Relaxed structures from a DFT study of the reaction O-H* + TiCl4 → O-TiCl3* + HCl (first ligand exchange) on hydroxylated monoclinic HfO2(001), with 7.6 bridging OH per nm²

They can include metastable forms, forms that only their symmetry keeps from distorting, and reference structures, such as a clean host or a free molecule. Many lattices were held, and may come from another functional. Learned potentials proposed many of the starting structures, and made any amorphous part.

A slab (4 Cl, 16 H, 32 Hf, 72 O and 1 Ti atoms), relaxed in r2SCAN+rVV10 with the first 36 atoms held:
125
Lattice="10.179 0 0 0 10.3684 0 0 0 27.5" pbc="T T F"
H 3.292 1.962 6
H 8.381 1.962 6.001
H 3.289 7.146 6
H 8.379 7.145 6
O 3.831 1.323 6.473
O 8.92 1.323 6.473
O 3.829 6.508 6.472
O 8.919 6.507 6.472
H 0.565 0.193 6.641
H 5.654 0.192 6.641
H 0.564 5.377 6.64
H 5.653 5.374 6.643
O 4.339 3.886 6.775
O 9.429 3.885 6.775
O 4.34 9.069 6.774
O 9.429 9.069 6.774
O 1.188 0.791 7.1
O 6.277 0.791 7.099
O 1.187 5.975 7.099
O 6.276 5.973 7.1
Hf 2.993 4.966 7.691
Hf 8.083 4.966 7.691
Hf 2.994 10.15 7.691
Hf 8.083 10.15 7.691
Hf 5.069 2.405 7.925
Hf 10.159 2.406 7.924
Hf 5.069 7.59 7.924
Hf 10.158 7.59 7.924
O 1.733 3.438 8.218
O 6.823 3.437 8.218
O 1.733 8.621 8.218
O 6.823 8.621 8.218
O 3.591 1.225 9.029
O 8.681 1.225 9.029
O 3.591 6.409 9.028
O 8.681 6.409 9.028
O 4.036 3.886 9.299
O 9.122 3.886 9.301
O 4.034 9.072 9.313
O 9.128 9.075 9.304
O 0.805 1.662 9.842
O 5.895 1.651 9.838
O 0.805 6.845 9.842
O 5.901 6.836 9.828
Hf 2.469 2.77 10.194
Hf 7.554 2.769 10.191
Hf 2.458 7.967 10.202
Hf 7.554 7.961 10.192
Hf 4.699 5.4 10.64
Hf 9.782 5.396 10.645
Hf 4.698 0.215 10.663
Hf 9.796 0.215 10.653
O 1.304 4.267 10.92
O 6.391 4.266 10.922
O 1.331 9.492 10.919
O 6.4 9.463 10.924
O 3.119 1.329 11.623
O 8.223 1.327 11.598
O 3.125 6.514 11.592
O 8.217 6.516 11.588
O 3.62 3.834 11.848
O 8.701 3.832 11.853
O 3.625 9.033 11.889
O 8.724 9.023 11.854
O 5.443 0.886 12.54
O 0.333 6.035 12.523
O 5.441 6.072 12.511
O 0.349 0.871 12.562
Hf 7.137 4.942 12.797
Hf 2.062 4.961 12.781
Hf 2.058 10.128 12.838
Hf 7.157 10.129 12.812
Hf 9.386 7.58 13.237
Hf 4.269 2.391 13.263
Hf 9.34 2.388 13.258
Hf 4.297 7.577 13.259
O 0.98 8.536 13.467
O 0.85 3.505 13.598
O 5.931 3.499 13.596
O 5.991 8.64 13.552
O 7.818 6.455 14.143
O 2.684 1.277 14.238
O 7.781 1.282 14.167
O 2.715 6.452 14.16
O 8.238 3.949 14.406
O 3.156 3.956 14.392
O 8.287 9.139 14.415
O 3.227 9.132 14.516
O 4.952 1.77 15.232
O 5.022 6.91 15.197
O 10.102 6.92 15.225
O 10.022 1.836 15.253
Hf 1.608 2.82 15.452
Hf 6.738 2.77 15.538
Hf 1.676 7.909 15.471
Hf 6.804 7.897 15.468
Hf 3.803 0.239 15.847
Hf 8.796 0.252 15.827
Hf 3.774 5.392 15.759
Hf 8.825 5.381 15.772
O 0.514 9.623 15.832
O 5.56 9.509 16.176
H 1.063 10.324 16.234
O 0.493 4.441 16.318
O 5.588 4.428 16.306
O 2.133 1.202 16.74
O 7.321 1.258 16.679
H 1.124 5.068 16.727
H 6.227 5.082 16.689
O 7.425 6.402 16.677
O 2.484 6.533 16.721
H 6.146 10.129 16.671
O 2.95 3.743 16.836
O 8.051 3.793 16.939
O 8.044 8.948 16.873
O 2.68 9.188 17.156
H 8.526 3.179 17.509
H 3.126 8.512 17.687
H 2.905 3.572 17.787
H 8.062 8.758 17.814
Cl 9.883 0.638 18.356
Cl 4.49 0.868 18.361
Ti 2.101 0.603 18.537
Cl 2.033 2.499 19.714
Cl 2.139 9.382 20.101

A slab (3 Cl, 15 H, 32 Hf, 72 O and 1 Ti atoms), relaxed in r2SCAN+rVV10 with the first 36 atoms held:
123
Lattice="10.179 0 0 0 10.3684 0 0 0 27.5" pbc="T T F"
H 3.292 1.962 6
H 8.381 1.962 6.001
H 3.289 7.146 6
H 8.379 7.145 6
O 3.831 1.323 6.473
O 8.92 1.323 6.473
O 3.829 6.508 6.472
O 8.919 6.507 6.472
H 0.565 0.193 6.641
H 5.654 0.192 6.641
H 0.564 5.377 6.64
H 5.653 5.374 6.643
O 4.339 3.886 6.775
O 9.429 3.885 6.775
O 4.34 9.069 6.774
O 9.429 9.069 6.774
O 1.188 0.791 7.1
O 6.277 0.791 7.099
O 1.187 5.975 7.099
O 6.276 5.973 7.1
Hf 2.993 4.966 7.691
Hf 8.083 4.966 7.691
Hf 2.994 10.15 7.691
Hf 8.083 10.15 7.691
Hf 5.069 2.405 7.925
Hf 10.159 2.406 7.924
Hf 5.069 7.59 7.924
Hf 10.158 7.59 7.924
O 1.733 3.438 8.218
O 6.823 3.437 8.218
O 1.733 8.621 8.218
O 6.823 8.621 8.218
O 3.591 1.225 9.029
O 8.681 1.225 9.029
O 3.591 6.409 9.028
O 8.681 6.409 9.028
O 4.033 3.887 9.309
O 9.123 3.888 9.312
O 4.034 9.07 9.303
O 9.123 9.072 9.303
O 0.812 1.649 9.829
O 5.903 1.645 9.829
O 0.81 6.831 9.835
O 5.903 6.827 9.827
Hf 2.46 2.777 10.199
Hf 7.553 2.771 10.198
Hf 2.464 7.957 10.194
Hf 7.553 7.955 10.192
Hf 4.694 0.217 10.649
Hf 9.787 0.218 10.647
Hf 4.698 5.401 10.65
Hf 9.792 5.398 10.66
O 1.302 4.264 10.949
O 6.391 4.262 10.941
O 1.298 9.449 10.932
O 6.381 9.441 10.936
O 3.125 1.331 11.596
O 8.218 1.328 11.591
O 3.131 6.511 11.593
O 8.216 6.513 11.602
O 3.623 3.842 11.874
O 8.709 3.84 11.883
O 3.617 9.023 11.855
O 8.705 9.027 11.852
O 0.358 0.9 12.521
O 5.442 0.899 12.518
O 0.355 6.077 12.539
O 5.455 6.083 12.519
Hf 7.135 4.938 12.815
Hf 2.068 4.953 12.834
Hf 2.054 10.133 12.805
Hf 7.142 10.143 12.798
Hf 9.36 7.587 13.246
Hf 4.27 2.395 13.263
Hf 9.389 2.395 13.273
Hf 4.269 7.571 13.255
O 0.878 3.502 13.622
O 5.97 3.469 13.599
O 0.847 8.684 13.595
O 5.943 8.694 13.622
O 2.705 1.283 14.165
O 7.806 1.275 14.154
O 2.718 6.473 14.162
O 7.783 6.458 14.182
O 3.159 9.135 14.404
O 8.245 9.13 14.405
O 8.273 3.935 14.463
O 3.194 3.962 14.455
O 5.002 1.703 15.226
O 10.096 1.753 15.244
O 4.99 6.941 15.213
O 10.038 6.952 15.23
Hf 6.718 2.727 15.515
Hf 1.702 2.753 15.543
Hf 1.657 7.936 15.512
Hf 6.73 7.946 15.483
Hf 8.88 5.391 15.741
Hf 3.732 0.184 15.786
Hf 8.855 0.204 15.761
Hf 3.76 5.411 15.872
O 0.459 4.393 16.3
O 5.633 4.38 16.257
O 0.497 9.599 16.3
O 5.573 9.57 16.314
O 2.2 6.387 16.63
O 2.361 1.241 16.702
O 7.535 1.303 16.702
H 1.1 5.074 16.656
O 7.393 6.348 16.741
H 1.128 10.233 16.714
H 6.198 10.184 16.752
O 2.942 8.949 16.93
O 8.043 8.92 16.868
O 2.934 3.802 16.972
O 7.979 3.872 17.053
H 3.438 8.359 17.509
H 8.439 3.249 17.63
H 3.403 3.292 17.644
H 8.183 8.597 17.762
Ti 6.468 5.011 17.877
Cl 4.667 6.401 18.31
Cl 5.619 3.125 18.922
Cl 7.826 5.551 19.621

A slab (3 Cl, 15 H, 32 Hf, 72 O and 1 Ti atoms), relaxed in r2SCAN+rVV10 with the first 36 atoms held:
123
Lattice="10.179 0 0 0 10.3684 0 0 0 27.5" pbc="T T F"
H 3.292 1.962 6
H 8.381 1.962 6.001
H 3.289 7.146 6
H 8.379 7.145 6
O 3.831 1.323 6.473
O 8.92 1.323 6.473
O 3.829 6.508 6.472
O 8.919 6.507 6.472
H 0.565 0.193 6.641
H 5.654 0.192 6.641
H 0.564 5.377 6.64
H 5.653 5.374 6.643
O 4.339 3.886 6.775
O 9.429 3.885 6.775
O 4.34 9.069 6.774
O 9.429 9.069 6.774
O 1.188 0.791 7.1
O 6.277 0.791 7.099
O 1.187 5.975 7.099
O 6.276 5.973 7.1
Hf 2.993 4.966 7.691
Hf 8.083 4.966 7.691
Hf 2.994 10.15 7.691
Hf 8.083 10.15 7.691
Hf 5.069 2.405 7.925
Hf 10.159 2.406 7.924
Hf 5.069 7.59 7.924
Hf 10.158 7.59 7.924
O 1.733 3.438 8.218
O 6.823 3.437 8.218
O 1.733 8.621 8.218
O 6.823 8.621 8.218
O 3.591 1.225 9.029
O 8.681 1.225 9.029
O 3.591 6.409 9.028
O 8.681 6.409 9.028
O 4.034 3.888 9.303
O 9.122 3.885 9.303
O 4.03 9.069 9.314
O 9.125 9.072 9.308
O 0.812 1.646 9.834
O 5.905 1.636 9.824
O 0.812 6.833 9.829
O 5.907 6.824 9.821
Hf 2.464 2.775 10.194
Hf 7.551 2.77 10.193
Hf 2.459 7.959 10.205
Hf 7.555 7.953 10.193
Hf 4.692 5.409 10.649
Hf 9.787 5.396 10.644
Hf 4.694 0.218 10.653
Hf 9.796 0.213 10.658
O 1.298 4.26 10.934
O 6.374 4.254 10.94
O 6.377 9.431 10.947
O 1.309 9.451 10.953
O 3.125 1.329 11.602
O 8.22 1.327 11.596
O 3.126 6.517 11.597
O 8.221 6.508 11.587
O 3.617 3.844 11.854
O 8.699 3.841 11.854
O 3.627 9.033 11.899
O 8.708 9.021 11.863
O 0.355 0.889 12.544
O 5.459 0.915 12.504
O 0.365 6.08 12.51
O 5.453 6.113 12.513
Hf 2.062 4.958 12.803
Hf 7.134 4.954 12.795
Hf 2.068 10.136 12.848
Hf 7.134 10.124 12.802
Hf 9.396 7.574 13.249
Hf 4.26 2.388 13.251
Hf 9.354 2.394 13.252
Hf 4.29 7.597 13.297
O 0.828 3.522 13.604
O 5.921 3.522 13.623
O 0.894 8.664 13.601
O 5.965 8.701 13.656
O 7.815 6.458 14.145
O 2.689 1.312 14.181
O 7.769 1.265 14.17
O 2.719 6.482 14.165
O 8.23 3.941 14.403
O 3.147 3.962 14.402
O 8.302 9.104 14.421
O 3.184 9.166 14.508
O 4.987 1.722 15.183
O 10.007 1.783 15.234
O 5.031 6.878 15.241
O 10.087 6.929 15.224
Hf 1.607 2.789 15.515
Hf 6.717 2.765 15.486
Hf 1.679 7.932 15.536
Hf 6.819 7.867 15.518
Hf 8.839 0.175 15.738
Hf 3.738 5.371 15.787
Hf 8.865 5.361 15.761
Hf 3.683 0.324 15.9
O 0.503 4.44 16.33
O 5.573 4.376 16.322
O 0.445 9.581 16.262
O 5.433 9.342 16.389
H 1.065 10.297 16.586
O 2.117 1.228 16.66
O 7.308 1.153 16.696
H 6.212 5.022 16.703
H 1.147 5.102 16.696
O 2.33 6.405 16.686
O 7.495 6.399 16.69
O 2.958 3.748 16.907
O 8.07 3.69 16.852
H 4.798 8.765 16.871
O 2.93 8.978 16.982
O 7.888 9.103 16.97
H 3.42 3.182 17.537
H 8.116 3.448 17.782
H 2.744 8.956 17.927
Ti 6.753 10.13 17.965
Cl 4.704 1.154 18.232
Cl 5.767 8.457 19.185
Cl 8.061 0.601 19.574

A slab (3 Cl, 15 H, 32 Hf, 72 O and 1 Ti atoms), relaxed in r2SCAN+rVV10 with the first 36 atoms held:
123
Lattice="10.179 0 0 0 10.3684 0 0 0 27.5" pbc="T T F"
H 3.292 1.962 6
H 8.381 1.962 6.001
H 3.289 7.146 6
H 8.379 7.145 6
O 3.831 1.323 6.473
O 8.92 1.323 6.473
O 3.829 6.508 6.472
O 8.919 6.507 6.472
H 0.565 0.193 6.641
H 5.654 0.192 6.641
H 0.564 5.377 6.64
H 5.653 5.374 6.643
O 4.339 3.886 6.775
O 9.429 3.885 6.775
O 4.34 9.069 6.774
O 9.429 9.069 6.774
O 1.188 0.791 7.1
O 6.277 0.791 7.099
O 1.187 5.975 7.099
O 6.276 5.973 7.1
Hf 2.993 4.966 7.691
Hf 8.083 4.966 7.691
Hf 2.994 10.15 7.691
Hf 8.083 10.15 7.691
Hf 5.069 2.405 7.925
Hf 10.159 2.406 7.924
Hf 5.069 7.59 7.924
Hf 10.158 7.59 7.924
O 1.733 3.438 8.218
O 6.823 3.437 8.218
O 1.733 8.621 8.218
O 6.823 8.621 8.218
O 3.591 1.225 9.029
O 8.681 1.225 9.029
O 3.591 6.409 9.028
O 8.681 6.409 9.028
O 4.036 3.887 9.305
O 9.121 3.888 9.311
O 4.034 9.072 9.303
O 9.123 9.07 9.306
O 0.812 1.647 9.83
O 5.898 1.653 9.83
O 0.809 6.832 9.832
O 5.902 6.832 9.834
Hf 2.465 2.772 10.195
Hf 7.55 2.777 10.198
Hf 2.463 7.955 10.189
Hf 7.555 7.957 10.199
Hf 4.695 0.218 10.647
Hf 9.787 0.216 10.648
Hf 4.706 5.396 10.653
Hf 9.785 5.402 10.655
O 1.302 4.27 10.926
O 6.395 4.265 10.949
O 1.295 9.444 10.931
O 6.395 9.459 10.922
O 3.129 1.328 11.592
O 8.214 1.33 11.595
O 3.13 6.51 11.592
O 8.212 6.512 11.614
O 3.626 3.837 11.859
O 8.708 3.842 11.878
O 3.613 9.021 11.852
O 8.709 9.019 11.867
O 0.349 0.893 12.52
O 5.452 0.901 12.519
O 0.356 6.078 12.527
O 5.446 6.074 12.531
Hf 2.052 4.936 12.805
Hf 7.156 4.956 12.835
Hf 2.045 10.126 12.802
Hf 7.153 10.147 12.79
Hf 4.248 7.565 13.239
Hf 4.293 2.4 13.261
Hf 9.371 2.399 13.267
Hf 9.374 7.57 13.278
O 0.88 3.464 13.571
O 5.974 3.497 13.616
O 0.845 8.694 13.616
O 5.942 8.678 13.557
O 2.715 1.268 14.148
O 7.794 1.283 14.168
O 2.688 6.452 14.156
O 7.782 6.467 14.221
O 3.178 3.939 14.412
O 3.161 9.117 14.413
O 8.248 9.143 14.427
O 8.293 3.969 14.47
O 10.087 1.726 15.232
O 4.992 1.767 15.242
O 4.982 6.939 15.209
O 10.075 6.941 15.234
Hf 6.694 7.991 15.424
Hf 1.69 2.732 15.495
Hf 6.769 2.757 15.525
Hf 1.673 7.945 15.546
Hf 3.73 0.217 15.765
Hf 8.835 0.216 15.785
Hf 3.726 5.397 15.78
Hf 8.866 5.418 15.874
O 0.498 4.357 16.185
O 5.581 9.636 16.222
O 5.539 4.38 16.309
O 0.459 9.564 16.337
H 6.201 10.275 16.647
O 2.398 1.301 16.703
O 7.462 1.265 16.709
O 2.419 6.502 16.701
H 1.048 4.864 16.811
O 7.392 6.552 16.766
H 6.122 4.907 16.884
H 1.065 10.126 16.861
O 2.871 3.851 16.961
O 7.949 3.852 16.984
O 2.929 9.043 16.963
O 7.963 8.972 16.975
H 3.351 3.221 17.506
H 3.419 8.439 17.532
H 8.321 3.342 17.707
Cl 9.701 6.179 18.345
Ti 7.927 7.754 18.256
Cl 5.819 7.611 19.042
Cl 8.888 8.89 19.929

A slab (3 Cl, 15 H, 32 Hf, 72 O and 1 Ti atoms), relaxed in r2SCAN+rVV10 with the first 36 atoms held:
123
Lattice="10.179 0 0 0 10.3684 0 0 0 27.5" pbc="T T F"
H 3.292 1.962 6
H 8.381 1.962 6.001
H 3.289 7.146 6
H 8.379 7.145 6
O 3.831 1.323 6.473
O 8.92 1.324 6.473
O 3.829 6.508 6.472
O 8.919 6.507 6.472
H 0.565 0.193 6.641
H 5.654 0.192 6.641
H 0.564 5.377 6.64
H 5.653 5.374 6.643
O 4.339 3.886 6.775
O 9.429 3.885 6.775
O 4.34 9.07 6.774
O 9.429 9.07 6.774
O 1.188 0.791 7.1
O 6.277 0.791 7.099
O 1.187 5.975 7.099
O 6.276 5.973 7.1
Hf 2.993 4.966 7.691
Hf 8.083 4.966 7.691
Hf 2.994 10.15 7.691
Hf 8.083 10.15 7.691
Hf 5.069 2.406 7.925
Hf 10.158 2.406 7.924
Hf 5.069 7.59 7.924
Hf 10.158 7.59 7.924
O 1.733 3.438 8.218
O 6.823 3.437 8.218
O 1.733 8.621 8.218
O 6.823 8.621 8.218
O 3.591 1.225 9.029
O 8.681 1.225 9.029
O 3.592 6.409 9.028
O 8.681 6.409 9.028
O 4.034 3.887 9.313
O 9.122 3.887 9.309
O 4.034 9.071 9.303
O 9.124 9.071 9.303
O 0.814 1.645 9.828
O 5.901 1.649 9.829
O 0.813 6.827 9.826
O 5.9 6.831 9.835
Hf 2.463 2.771 10.198
Hf 7.55 2.776 10.199
Hf 2.463 7.955 10.192
Hf 7.553 7.957 10.195
Hf 4.697 0.218 10.647
Hf 9.784 0.217 10.648
Hf 9.788 5.401 10.65
Hf 4.702 5.398 10.66
O 1.301 4.261 10.942
O 6.391 4.263 10.949
O 1.291 9.44 10.937
O 6.387 9.449 10.932
O 3.129 1.328 11.591
O 8.215 1.331 11.596
O 3.127 6.513 11.601
O 8.221 6.511 11.593
O 3.62 3.84 11.884
O 8.712 3.843 11.875
O 3.616 9.028 11.853
O 8.706 9.024 11.856
O 0.353 0.901 12.518
O 5.448 0.9 12.521
O 0.368 6.085 12.517
O 5.445 6.078 12.539
Hf 2.046 4.939 12.815
Hf 7.157 4.953 12.835
Hf 2.053 10.144 12.798
Hf 7.144 10.133 12.806
Hf 4.271 7.588 13.246
Hf 4.3 2.395 13.274
Hf 9.36 2.396 13.265
Hf 9.359 7.571 13.254
O 0.879 3.473 13.602
O 5.966 3.505 13.625
O 0.853 8.696 13.622
O 5.937 8.686 13.596
O 2.716 1.276 14.154
O 7.795 1.284 14.165
O 2.695 6.46 14.18
O 7.808 6.473 14.162
O 3.156 9.131 14.405
O 8.249 9.135 14.405
O 3.183 3.936 14.464
O 8.284 3.962 14.458
O 10.093 1.703 15.227
O 5.007 1.752 15.245
O 10.081 6.938 15.21
O 4.949 6.953 15.23
Hf 1.629 2.729 15.517
Hf 6.792 2.754 15.545
Hf 1.641 7.947 15.482
Hf 6.747 7.937 15.512
Hf 3.791 5.392 15.741
Hf 3.765 0.205 15.763
Hf 8.821 0.185 15.787
Hf 8.851 5.412 15.875
O 0.541 4.375 16.27
O 5.548 4.392 16.303
O 0.482 9.569 16.315
O 5.586 9.599 16.3
O 7.292 6.388 16.631
O 7.452 1.243 16.703
O 2.443 1.303 16.704
H 6.188 5.07 16.663
O 2.302 6.349 16.734
H 6.217 10.232 16.716
H 1.108 10.183 16.753
O 2.952 8.921 16.869
O 8.03 8.95 16.931
O 8.021 3.803 16.975
O 2.89 3.874 17.056
H 8.528 8.362 17.51
H 3.357 3.257 17.634
H 8.486 3.292 17.65
H 3.093 8.597 17.763
Ti 1.383 5.018 17.885
Cl 9.763 6.415 18.308
Cl 0.543 3.157 18.965
Cl 2.764 5.588 19.604

A slab (3 Cl, 15 H, 32 Hf, 72 O and 1 Ti atoms), relaxed in r2SCAN+rVV10 with the first 36 atoms held:
123
Lattice="10.179 0 0 0 10.3684 0 0 0 27.5" pbc="T T F"
H 3.292 1.962 6
H 8.381 1.962 6.001
H 3.289 7.146 6
H 8.379 7.145 6
O 3.831 1.323 6.473
O 8.92 1.323 6.473
O 3.829 6.508 6.472
O 8.919 6.507 6.472
H 0.565 0.193 6.641
H 5.654 0.192 6.641
H 0.564 5.377 6.64
H 5.653 5.374 6.643
O 4.339 3.886 6.775
O 9.429 3.885 6.775
O 4.34 9.069 6.774
O 9.429 9.069 6.774
O 1.188 0.791 7.1
O 6.277 0.791 7.099
O 1.187 5.975 7.099
O 6.276 5.973 7.1
Hf 2.993 4.966 7.691
Hf 8.083 4.966 7.691
Hf 2.994 10.15 7.691
Hf 8.083 10.15 7.691
Hf 5.069 2.405 7.925
Hf 10.159 2.406 7.924
Hf 5.069 7.59 7.924
Hf 10.158 7.59 7.924
O 1.733 3.438 8.218
O 6.823 3.437 8.218
O 1.733 8.621 8.218
O 6.823 8.621 8.218
O 3.591 1.225 9.029
O 8.681 1.225 9.029
O 3.591 6.409 9.028
O 8.681 6.409 9.028
O 4.033 3.887 9.304
O 9.122 3.886 9.303
O 4.032 9.071 9.309
O 9.126 9.073 9.305
O 0.812 1.648 9.834
O 5.9 1.647 9.83
O 0.81 6.834 9.829
O 5.903 6.828 9.828
Hf 2.465 2.774 10.197
Hf 7.551 2.771 10.194
Hf 2.46 7.961 10.201
Hf 7.556 7.952 10.19
Hf 9.788 5.397 10.647
Hf 4.694 0.218 10.652
Hf 9.797 0.214 10.656
Hf 4.69 5.405 10.65
O 1.299 4.261 10.934
O 6.375 4.254 10.942
O 6.39 9.45 10.922
O 1.309 9.456 10.945
O 3.126 1.33 11.608
O 8.217 1.327 11.602
O 3.124 6.517 11.595
O 8.216 6.506 11.591
O 3.618 3.837 11.859
O 8.697 3.84 11.855
O 3.628 9.031 11.877
O 8.715 9.017 11.855
O 0.349 0.891 12.545
O 5.452 0.896 12.522
O 0.363 6.08 12.51
O 5.438 6.086 12.52
Hf 2.062 4.958 12.805
Hf 7.133 4.957 12.796
Hf 2.068 10.139 12.839
Hf 7.145 10.113 12.785
Hf 4.26 2.383 13.266
Hf 9.349 2.394 13.258
Hf 4.29 7.601 13.277
Hf 9.394 7.575 13.254
O 0.819 3.528 13.605
O 5.924 3.518 13.635
O 6.003 8.642 13.582
O 0.886 8.668 13.591
O 2.68 1.316 14.195
O 7.746 1.252 14.192
O 2.723 6.478 14.164
O 7.809 6.46 14.156
O 8.229 3.94 14.404
O 3.147 3.964 14.404
O 8.298 9.105 14.425
O 3.177 9.177 14.458
O 4.987 1.729 15.211
O 10.001 1.793 15.228
O 5.022 6.906 15.236
O 10.102 6.927 15.217
H 5.958 0.012 15.47
Hf 1.606 2.8 15.519
Hf 6.723 2.785 15.496
Hf 6.797 7.846 15.536
Hf 1.702 7.931 15.525
Hf 8.868 0.167 15.736
Hf 3.751 5.379 15.786
Hf 8.885 5.365 15.754
Hf 3.619 0.304 15.925
O 5.612 9.663 16.031
O 0.468 9.582 16.239
O 0.517 4.449 16.347
O 5.592 4.4 16.327
O 2.082 1.259 16.685
H 6.23 5.044 16.715
H 1.16 5.103 16.721
O 2.366 6.424 16.695
O 7.53 6.393 16.695
H 1.063 10.267 16.655
O 7.373 1.178 16.76
O 8.085 3.7 16.85
O 2.976 3.756 16.902
O 2.909 9.001 16.957
O 7.925 9.102 16.978
H 3.4 3.199 17.564
H 3.404 8.522 17.638
H 8.118 3.485 17.786
Ti 6.718 10.104 17.888
Cl 4.676 1.074 18.243
Cl 5.546 8.144 18.48
Cl 7.742 0.279 19.774
